Simulation summary

ScVGe4 in F222
functional: MACE-MPA-0 (machine-learned potential)
lowest zone-centre optic mode frequency (negative when imaginary): 73.15 cm-1

NiCu2Al in F-43m
functional: SevenNet-0 (machine-learned potential)
lowest zone-centre optic mode frequency (negative when imaginary): 144.9 cm-1

In4GaP3Sb2 in R3m
functional: PET-MAD-S 1.6 (machine-learned potential)
lowest zone-centre optic mode frequency (negative when imaginary): 30.04 cm-1

VNbO4 in P-421m
functional: CHGNet 0.3.0 (machine-learned potential)
lowest zone-centre optic mode frequency (negative when imaginary): -29.50 cm-1

HfTi3N2 in Amm2
functional: PET-OMAD-S (machine-learned potential)
lowest zone-centre optic mode frequency (negative when imaginary): 94.42 cm-1

CdZnNF in P3m1
functional: SevenNet-0 (machine-learned potential)
lowest zone-centre optic mode frequency (negative when imaginary): 52.95 cm-1

Y2Sc3N5 in Immm
functional: PBE
lowest zone-centre optic mode frequency (negative when imaginary): 36.80 cm-1

ordered Ga0.8Al0.2Bi in Imm2
functional: PET-OMat-S (machine-learned potential)
lowest zone-centre optic mode frequency (negative when imaginary): 28.18 cm-1

CdHg4Se4Te in Imm2
functional: Stillinger-Weber (force field)
lowest zone-centre optic mode frequency (negative when imaginary): 35.09 cm-1

TiAlAs in Fdd2
functional: PET-OMat-S (machine-learned potential)
lowest zone-centre optic mode frequency (negative when imaginary): 114.2 cm-1

Co6Pd in C2/m
functional: MACE-MPA-0 (machine-learned potential)
lowest zone-centre optic mode frequency (negative when imaginary): 129.6 cm-1

BaSrTiO4 in I4mm
functional: SevenNet-l3i5 (machine-learned potential)
lowest zone-centre optic mode frequency (negative when imaginary): -82.22 cm-1